DFT results

| compound | symmetry | case | functional | remark | result |
|---|---|---|---|---|---|
| B-Nb2O5 | C2/c | interstitial P | DD-RSH-CAM | a lower state may be missing; an unsure finite-size correction; this method missed its lab check on levels | zero phonon line (hole capture at charge +4) 3.63 eV; relaxation energy (hole capture at charge +4) 1.24 eV; mean phonon energy (hole capture at charge +4) 81 meV; lower bound on the Huang Rhys factor (hole capture at charge +4) 15.4; classical barrier to nonradiative capture (hole capture at charge +4) 1.16 eV; emission peak if radiative (hole capture at charge +4) 2.39 eV |
| 2H-WSe2 | P63/mmc | Ce on W's site | DD-RSH-CAM | not checked against measurements | zero phonon line (electron capture at charge -1) 0.80 eV; relaxation energy (electron capture at charge -1) 0.05 eV; emission peak if radiative (electron capture at charge -1) 0.74 eV; emission width at 300 K (electron capture at charge -1) 0.13 eV |
| zinc-blende aluminum phosphide | - | nitrogen interstitial | HSE06 | a lower state may be missing; this method missed its lab check on levels | zero phonon line (hole capture at charge -1) 1.61 eV; relaxation energy (hole capture at charge -1) 0.60 eV; mean phonon energy (hole capture at charge -1) 54 meV; lower bound on the Huang Rhys factor (hole capture at charge -1) 11.1; classical barrier to nonradiative capture (hole capture at charge -1) 0.42 eV; emission peak if radiative (hole capture at charge -1) 1.01 eV |
| zinc-blende gallium phosphide | F-43m, no. 216 | tungsten substitutional on gallium | DD-RSH-CAM | - | zero phonon line (electron capture at charge +1) 1.18 eV; relaxation energy (electron capture at charge +1) 0.12 eV; emission peak if radiative (electron capture at charge +1) 1.06 eV; emission width at 300 K (electron capture at charge +1) 0.18 eV |
| rhombohedral molybdenum disulfide | - | fluorine substitutional on sulfur, on the 3a site with 3 Mo neighbours at a mean 2.40 Å | HSE06 | this method missed its lab check on levels | zero phonon line (electron capture at charge +1) 0.84 eV; relaxation energy (electron capture at charge +1) 0.29 eV; mean phonon energy (electron capture at charge +1) 18 meV; lower bound on the Huang Rhys factor (electron capture at charge +1) 16.7; classical barrier to nonradiative capture (electron capture at charge +1) 0.25 eV; emission peak if radiative (electron capture at charge +1) 0.54 eV |
| ScAl7N8 | Cm | Na on Al's site, an ordered alloy, on the 2a site with 4 N neighbours at a mean 1.91 Å | DD-RSH-CAM | a lower state may be missing; a charge may not be stable | zero phonon line (electron capture at charge -1) 3.62 eV; relaxation energy (electron capture at charge -1) 0.81 eV; mean phonon energy (electron capture at charge -1) 75 meV; lower bound on the Huang Rhys factor (electron capture at charge -1) 10.9; classical barrier to nonradiative capture (electron capture at charge -1) 2.42 eV; emission peak if radiative (electron capture at charge -1) 2.81 eV |
| zinc-blende GeSi | F-43m | Gd on Ge's site | DD-RSH-CAM | not converged with the cell's size; a charge may not be stable; this method missed its lab check on levels | zero phonon line (electron capture at charge 0) 0.72 eV; relaxation energy (electron capture at charge 0) 0.25 eV; mean phonon energy (electron capture at charge 0) 22 meV; lower bound on the Huang Rhys factor (electron capture at charge 0) 11.1; classical barrier to nonradiative capture (electron capture at charge 0) 0.22 eV; emission peak if radiative (electron capture at charge 0) 0.47 eV |
| ferroelectric strontium bismuth tantalate | - | indium substitutional on strontium | r2SCAN with HSE06 band edges + a polaron self-interaction correction | a charge may not be stable; this method missed its lab check on levels | zero phonon line (hole capture at charge 0) 3.20 eV; relaxation energy (hole capture at charge 0) 1.29 eV; mean phonon energy (hole capture at charge 0) 46 meV; lower bound on the Huang Rhys factor (hole capture at charge 0) 28.1; classical barrier to nonradiative capture (hole capture at charge 0) 0.71 eV; emission width at 300 K (hole capture at charge 0) 0.68 eV |
| h-BN | P63/mmc | interstitial Si | HSE06 | a lower state may be missing; this method missed its lab check on levels | zero phonon line (electron capture at charge +1) 2.84 eV; relaxation energy (electron capture at charge +1) 1.46 eV; mean phonon energy (electron capture at charge +1) 60 meV; classical barrier to nonradiative capture (electron capture at charge +1) 0.33 eV; emission peak if radiative (electron capture at charge +1) 1.38 eV; emission width at 300 K (electron capture at charge +1) 0.77 eV |
| 3C-SiC | F-43m | K on C's site | HSE06 | a less sure level | zero phonon line (hole capture at charge +2) 1.33 eV; relaxation energy (hole capture at charge +2) 0.21 eV; mean phonon energy (hole capture at charge +2) 79 meV; lower bound on the Huang Rhys factor (hole capture at charge +2) 2.6; classical barrier to nonradiative capture (hole capture at charge +2) 1.53 eV; emission peak if radiative (hole capture at charge +2) 1.12 eV |
| triclinic ordered Hf0.5Zr0.5O2 | P-1, no. 2 | indium substitutional on zirconium, an ordered alloy | r2SCAN with HSE06 band edges + a polaron self-interaction correction | a charge may not be stable; this method missed its lab check on levels | zero phonon line (electron capture at charge 0) 4.49 eV; relaxation energy (electron capture at charge 0) 1.11 eV; mean phonon energy (electron capture at charge 0) 49 meV; lower bound on the Huang Rhys factor (electron capture at charge 0) 22.8; classical barrier to nonradiative capture (electron capture at charge 0) 2.58 eV; emission width at 300 K (electron capture at charge 0) 0.64 eV |
| corundum (alumina) | - | selenium substitutional on oxygen | r2SCAN with HSE06 band edges | - | zero phonon line (electron capture at charge +1) 5.57 eV; relaxation energy (electron capture at charge +1) 1.15 eV; mean phonon energy (electron capture at charge +1) 80 meV; lower bound on the Huang Rhys factor (electron capture at charge +1) 14.3; classical barrier to nonradiative capture (electron capture at charge +1) 4.25 eV; emission width at 300 K (electron capture at charge +1) 0.75 eV |
| diamond cubic Si | Fd-3m | Rh on Si's site | HSE06 | - | zero phonon line (electron capture at charge +1) 0.60 eV |
| wurtzite AlN | P63mc | W on Al's site | r2SCAN with HSE06 band edges | - | zero phonon line (electron capture at charge +2) 3.27 eV; relaxation energy (electron capture at charge +2) 0.77 eV; mean phonon energy (electron capture at charge +2) 97 meV; lower bound on the Huang Rhys factor (electron capture at charge +2) 8.0; classical barrier to nonradiative capture (electron capture at charge +2) 2.03 eV; emission width at 300 K (electron capture at charge +2) 0.66 eV |
| β-silicon nitride | P63/m, no. 176 | indium substitutional on silicon | DD-RSH-CAM | a lower state may be missing; this method missed its lab check on levels | zero phonon line (electron capture at charge 0) 5.53 eV; relaxation energy (electron capture at charge 0) 0.97 eV; mean phonon energy (electron capture at charge 0) 87 meV; lower bound on the Huang Rhys factor (electron capture at charge 0) 11.2; classical barrier to nonradiative capture (electron capture at charge 0) 5.34 eV; emission peak if radiative (electron capture at charge 0) 4.55 eV |
| rhombohedral barium titanate | - | gallium substitutional on barium | r2SCAN with HSE06 band edges | this method missed its lab check on levels | zero phonon line (hole capture at charge -1) 2.70 eV; relaxation energy (hole capture at charge -1) 1.74 eV; mean phonon energy (hole capture at charge -1) 26 meV; lower bound on the Huang Rhys factor (hole capture at charge -1) 67.0; classical barrier to nonradiative capture (hole capture at charge -1) 0.13 eV; emission width at 300 K (hole capture at charge -1) 0.73 eV |
| 2H-MoSe2 | P63/mmc | Hf on Mo's site | r2SCAN+rVV10 with HSE06 band edges | - | zero phonon line (hole capture at charge -2) 0.72 eV; relaxation energy (hole capture at charge -2) 0.02 eV; emission width at 300 K (hole capture at charge -2) 0.07 eV |
| zinc-blende InAs | F-43m | Pt on In's site | HSE06 | this method missed its lab check on levels | zero phonon line (hole capture at charge 0) 0.25 eV; relaxation energy (hole capture at charge 0) 0.14 eV; mean phonon energy (hole capture at charge 0) 17 meV; lower bound on the Huang Rhys factor (hole capture at charge 0) 8.3; classical barrier to nonradiative capture (hole capture at charge 0) 0.02 eV |
| o-hafnium oxide | Pca21, no. 29 | barium substitutional on hafnium | DD-RSH-CAM | - | zero phonon line (electron capture at charge -1) 4.88 eV; relaxation energy (electron capture at charge -1) 1.50 eV; mean phonon energy (electron capture at charge -1) 71 meV; lower bound on the Huang Rhys factor (electron capture at charge -1) 21.2; classical barrier to nonradiative capture (electron capture at charge -1) 1.90 eV; emission peak if radiative (electron capture at charge -1) 3.38 eV |
| B1 magnesium oxide | - | gadolinium substitutional on magnesium | r2SCAN with HSE06 band edges + a polaron self-interaction correction | this method missed its lab check on levels | zero phonon line (hole capture at charge 0) 6.00 eV; relaxation energy (hole capture at charge 0) 1.18 eV; mean phonon energy (hole capture at charge 0) 82 meV; lower bound on the Huang Rhys factor (hole capture at charge 0) 14.5; classical barrier to nonradiative capture (hole capture at charge 0) 4.90 eV; emission width at 300 K (hole capture at charge 0) 0.76 eV |
| Al7BN8 | Cm | As on B's site, an ordered alloy | r2SCAN with HSE06 band edges | - | zero phonon line (electron capture at charge +1) 2.65 eV; relaxation energy (electron capture at charge +1) 1.32 eV; mean phonon energy (electron capture at charge +1) 62 meV; lower bound on the Huang Rhys factor (electron capture at charge +1) 21.3; classical barrier to nonradiative capture (electron capture at charge +1) 0.33 eV; emission width at 300 K (electron capture at charge +1) 0.74 eV |
| rhombohedral ordered PbZr0.5Ti0.5O3 | R3m, no. 160 | molybdenum substitutional on zirconium | r2SCAN with HSE06 band edges | a charge may not be stable | zero phonon line (hole capture at charge +1) 2.43 eV; relaxation energy (hole capture at charge +1) 1.02 eV; mean phonon energy (hole capture at charge +1) 65 meV; classical barrier to nonradiative capture (hole capture at charge +1) 0.49 eV; emission width at 300 K (hole capture at charge +1) 0.66 eV |
| zinc-blende GaAs | F-43m | interstitial Ta | HSE06 | a lower state may be missing; this method missed its lab check on levels | zero phonon line (hole capture at charge +1) 0.90 eV; relaxation energy (hole capture at charge +1) 0.22 eV; mean phonon energy (hole capture at charge +1) 24 meV; lower bound on the Huang Rhys factor (hole capture at charge +1) 9.4; classical barrier to nonradiative capture (hole capture at charge +1) 0.52 eV; emission peak if radiative (hole capture at charge +1) 0.68 eV |
| trigonal lithium niobate | - | tantalum substitutional on lithium | DD-RSH-CAM | - | zero phonon line (hole capture at charge +3) 4.79 eV; relaxation energy (hole capture at charge +3) 0.79 eV; mean phonon energy (hole capture at charge +3) 96 meV; lower bound on the Huang Rhys factor (hole capture at charge +3) 8.2; classical barrier to nonradiative capture (hole capture at charge +3) 5.04 eV; emission peak if radiative (hole capture at charge +3) 4.00 eV |